1. reaction Ti(CH3)Cp2* → TiCp2* + CH3* on Si-terminated C54-TiSi2(111): r2SCAN+rVV10//rev-vdW-DF2 (remark: this method puts whole depositions too far uphill) reaction energy (each species adsorbed separately) -0.33 eV
2. gaseous SnCl3(NC4H8)⁺, doublet, cation of: trichloro(pyrrolidino)tin: ωB97X-D3(BJ) (remark: the ion is at best metastable) Sn-Cl distance (center to ligand) 2.251 Å, Sn-N distance 2.119 Å, smallest Cl-Sn-Cl angle 115 degrees, largest Cl-Sn-Cl angle 116 degrees, smallest Cl-Sn-N angle 102 degrees, largest Cl-Sn-N angle 103 degrees
3. adsorbed F atom on Rh(211): detailed balance with unit sticking on r2SCAN+rVV10//rev-vdW-DF2 (remark: the same calculation in rev-vdW-DF2 missed its lab check on binding energies; the slab's lower magnetic state isn't used) log10 of the desorption rate constant in s⁻¹ (200 °C) -30.3, log10 of the desorption rate constant in s⁻¹ (300 °C) -22.5, log10 of the desorption rate constant in s⁻¹ (400 °C) -17.1
4. ordered Hf0.5Zr0.5O2 [Pc], N hopping between interstitial positions, an ordered alloy, path: the lowest for long-range travel along one line, charge -3: HSE06 (remark: not checked against measurements) migration barrier 1.29 eV
5. loss of a C atom from CH3C(C)CHC(C)C* to the Ru(0001) surface, leaving CH3C(C)CHCC* + C*: r2SCAN+rVV10//rev-vdW-DF2 (remark: not checked against measurements) reaction energy (each species adsorbed separately) -0.35 eV
6. isolated neutral Ne–Rb atom pair, interaction energy as a fraction of the bare internuclear repulsion, lowest state identified: scalar-relativistic r2SCAN (remark: not checked against measurements) screening function (1.8 Å apart) 0.00127, screening function (2 Å apart) 0.000645, screening function (2.2 Å apart) 0.000320, screening function (2.4 Å apart) 0.000159, screening function (2.6 Å apart) 8.19e-05, screening function (2.8 Å apart) 4.58e-05
7. NH2- and NH-covered beta-phase Si3N4(0001) (6.0 and 6.0 per nm², respectively), surface N atom (bonded to 2 Si, and to Si of the adsorbate; 1.3 Å below the adsorbate-free surface's top heavy atom) beside the adsorbed product of the step N-H* + N-SiCl3* → (N)2SiCl2* + HCl (earlier: SiCl4 binds at N-H and loses Cl as HCl), adsorbed at a surface density of 0.67 × 10¹⁴ per cm²: r2SCAN ΔSCF on r2SCAN+rVV10 geometries (remark: its lab check passed, but had no case like this; the product may have lower forms) core-level N 1s binding energy (from the vacuum level of the adsorbate-free surface, calibrated to one measured line) 401.44 eV, core-level N 1s binding-energy shift (relative to the substrate's own line) 1.02 eV, initial-state part of the N 1s shift (relative to the substrate's own line) 1.00 eV, final-state (screening) part of the N 1s shift (relative to the substrate's own line) 0.02 eV
8. hafnon (HfSiO4), pair made of a vacant O site and substitutional Cl on the O site, at the global minimum of its migration energy profile: PBEsol (remark: a rival form or path lies close; not checked against measurements) lowest principal value of the elastic dipole (positive if it expands the crystal) (charge +3, Fermi level at the valence band top) 4.5 eV, middle principal value of the elastic dipole (positive if it expands the crystal) (charge +3, Fermi level at the valence band top) 15.2 eV, highest principal value of the elastic dipole (positive if it expands the crystal) (charge +3, Fermi level at the valence band top) 20.9 eV
9. N(CH3)2 adlayer on the Si-terminated TaSi2 (10-12) facet, A = 1.53 nm²: rev-vdW-DF2 work function (2.6 per nm²) 3.56 eV, mean Bader charge per adsorbate (2.6 per nm²) -0.75 e, work function (3.9 per nm²) 3.40 eV, mean Bader charge per adsorbate (3.9 per nm²) -0.75 e
10. bare amorphous HfO2, MoCl5 adsorbed, 1.19 nm² cell, gas at 10 Pa: transition-state theory on optB88-vdW//r2SCAN+rVV10 (remark: not checked against measurements; one patch of a glass that a learned potential made) log10 of the equilibrium fractional coverage by the intact molecule, ignoring reactions (250 °C) 0.0
11. methylated amorphous SiO2 (a model of SiOCH), with 2.8 Si-CH3 and 1.4 OH per nm², reaction Ru(dmbd)(CO)3 → Ru(dmbd)(CO)2* + CO (Ru(dmbd)(CO)3 = tricarbonyl(2,3-dimethylbutadiene)ruthenium) at a full inhibitor layer of bis(dimethylamino)dimethylsilane (bound by SiMe2(NMe2)2 + H* → SiC4H12N* + C2H7N; 0.7 per nm²), 1.45 nm² cell, gas at 10 Pa: transition-state theory on HSE06-D3(BJ)//r2SCAN+rVV10 (remark: not checked against measurements; a spectator ligand has slipped on or left its metal; from a constrained structure, not a true saddle; one patch of a glass that a learned potential made; the constraint may raise the top; the slab may have a lower form; the true top may be higher; with estimated vibrations) log10 of the net rate per site in s⁻¹, ignoring competing reactions (150 °C) -29.4, log10 of the net rate per site in s⁻¹, ignoring competing reactions (250 °C) -24.1, log10 of the net rate per site in s⁻¹, ignoring competing reactions (350 °C) -20.4
12. ZnO [P6_3mc], Fe substituting for Zn at the I1 intrinsic stacking fault on (0001), in the q = +1 charge state: r²SCAN magnetic moment of Fe (on the site nearest the fault plane) 4.02 μB, magnetic moment of Fe (far from the fault) 4.02 μB
13. GaAs, pair made of H at an interstitial site and substitutional B on the Ga site, ground-state structure at each charge state q: DD-r2SCAN lowest principal value of the elastic dipole (positive if it expands the crystal) (charge +1, Fermi level at the valence band top) -5.6 eV, middle principal value of the elastic dipole (positive if it expands the crystal) (charge +1, Fermi level at the valence band top) -5.5 eV, highest principal value of the elastic dipole (positive if it expands the crystal) (charge +1, Fermi level at the valence band top) -0.6 eV
14. Ge(100)-(2×1)-H phase with all dimers doubly occupied as H–Ge–Ge–H, band of the umbrella of CH3 bonded to N (3 modes per cell) at the reacting site after the step Ge-H* + Hf(NEtMe)4 → Ge-Hf(NEtMe)3* + HNEtMe, simulation cell of 1.3 nm²: PBEsol (remark: the product may have lower forms) harmonic wavenumber (intensity-weighted mean) 1378 cm-1
15. GaN [P63mc], slip by 1/3[1-100] on (0001), in the glide set, with 2×10²⁰ free electrons per cm³: LDA on r2SCAN geometries (remark: not checked against measurements) unstable stacking fault energy (relaxed only along the normal) 1943 mJ/m², fault energy after the whole slip (relaxed only along the normal) 37.4 mJ/m²
16. Cu_3 cluster on the clean TiC(100) surface, lowest-energy flat-lying configuration: r2SCAN+rVV10 shortest Cu-Cu distance within the cluster 2.35 Å, shortest distance to a surface C atom 1.89 Å, net Bader charge on the cluster 0.23 e, net Hirshfeld spin moment on the cluster 0.0 μB, adhesion energy against the free cluster frozen in this shape (positive if bound) 5.81 eV
17. gaseous MoCl5(SMe), name: pentachloro(methanethiolato)molybdenum: B2GP-PLYP-D3(BJ)//ωB97X-D3(BJ) (remark: not checked against measurements; spin-contaminated) adiabatic electron affinity 4.04 eV, anion vertical detachment energy 4.40 eV
18. intermediate in the aqueous cleavage of the Si-N bond of Si(NH2)3-NH2 (a cluster model of silicon nitride) by H2F3⁻, 3 further explicit waters, etchant at 1 mol/L, associative path; at this point: adduct: B3LYP-D4/C-PCM Si-N distance (bond to the leaving group) 2.007 Å, Si-F distance (new bond) 1.723 Å, angle between the new bond and the bond to the leaving group 179 degrees
19. ZnGaInO4 [P2/m], antisite Ga on the In sublattice, Ga and Zn arranged in rows, 0 charge state, 6-fold oxygen-coordinated In site, bond lengths 2.17 to 2.23 Å: r²SCAN Bader charge of Ga (one atom 0.0 Å from the defect's centre) 1.95 e, Bader charge of O (mean over 4 atoms 2.0 Å from the defect's centre) -1.28 e, Bader charge of O (mean over 2 atoms 2.1 Å from the defect's centre) -1.30 e, Bader charge of In (mean over 2 atoms 3.2 Å from the defect's centre) 1.93 e, Bader charge of In (mean over 4 atoms 3.3 Å from the defect's centre) 1.94 e, Bader charge of O (mean over 2 atoms 3.4 Å from the defect's centre) -1.29 e
20. the reaction HiPr-amd* → iPr-amd* + H* on Cu(111), HiPr-amd: N,N'-diisopropylacetamidine, iPr-amd: N,N'-diisopropylacetamidinate: harmonic transition-state theory on rev-vdW-DF2 (remark: this method missed its lab check on barriers) log10 of the forward rate constant in s⁻¹ (200 °C) 4.5, log10 of the forward rate constant in s⁻¹ (300 °C) 5.9, log10 of the forward rate constant in s⁻¹ (400 °C) 7.0, log10 of the backward rate constant in s⁻¹ (300 °C, per site at unit coverages) 7.0, log10 of the reaction probability per collision from the gas (300 °C) -3.5
21. MoO2(CH3)I* → MoO2I* + CH3* on Mo(321): r2SCAN+rVV10//rev-vdW-DF2 (remark: this method puts whole depositions too far uphill) reaction energy (each species adsorbed separately) -0.35 eV
22. gaseous TeBr3⁻, singlet, anion of: tellurium tribromide: ωB97X-D3(BJ) zero-point energy 0.052 eV
23. amorphous ternary oxide containing indium and zinc in a mole ratio of 1 to 3, O atom (bonded to 2 In and 2 Zn; 2.90 Å from the defect) at an O vacancy (charge +2; the missing O was bonded to 2 In and 2 Zn; nearest metals In at 1.6 Å, Zn at 2.8 Å, In at 2.8 Å, Zn at 3.2 Å and Zn at 3.2 Å): r²SCAN (remark: such values missed their lab check; a learned potential made the glass; includes a lasting rearrangement of the glass) quadrupole coupling C_Q of ¹⁷O 3.28 MHz, field-gradient asymmetry η 0.09
24. Si0.5Ge0.5(100)-(2×1) with one H per dimer atom, etch step Cl2(g) → Cl (on a further Si) + Cl (on a further Si), with the surface's Ge-Si and Ge-Si parted (the first reaction of Cl2 near the Ge-Ge back bond of (*Ge)2(*SiH)GeH), cell area 1.22 nm²: r2SCAN+rVV10 (remark: this method missed its lab check on barriers; a lower path may exist; another bond may react more easily; one random arrangement of the alloy; the path was followed in a higher electronic state) activation barrier (from the adsorbed state) 0.27 eV, transition-state energy (relative to the separated reactants) -0.03 eV, reverse barrier (from an intermediate) 1.90 eV, overall barrier (largest rise from any state to a later one) 0.58 eV